DFT results

orthorhombic Al2 Mg1 O4 [Cmcm, No. 63] by HSE06, of the electrons alone, at long wavelengths -> birefringence 0.024, refractive index 1.753 [experiment: Al2 Mg1 O4 (cubic spinel, Fd-3m): refractive index 1.72 (ceramic)]
orthorhombic N2 Th1 Zn1(101) surface [Pnma, No. 62] by r2SCAN (remark: on (101), C next to Th, H to N) -> energy of CH4's fragments side by side in r2SCAN 0.23 eV
Cu5ZnSe4 [P-4] by r2SCAN -> formation energy -0.26 eV per atom
rhombohedral Ca3 Mg1 Te4 [R$\bar{3}$m, No. 166] by a fit to the RPA's screening (on r²SCAN's bands) -> inverse range of the screening 1.18 Å⁻¹
rhombohedral Ag1 Be1 Ga1 O3 [R3m, No. 160] by r2SCAN -> volume 10.2 Å³ per atom
monoclinic Au3 N2 Ta6 [C2/m, No. 12] by r²SCAN, Reuss's bound at 300 K -> Reuss bulk modulus at 300 K by r2SCAN 209.9 GPa
orthorhombic Hg2 In3 S12 Sc1 Sn2 [Imm2, No. 44] by r²SCAN+rVV10 -> density 4.98 g/cm³, energy above competing phases 33 meV/atom, cohesive energy 3.63 eV/atom
tetragonal B1 N1 O3 Pt1 Sr4(110) surface [P4/nmm, No. 129] by LDA -> surface energy 0.78 J/m²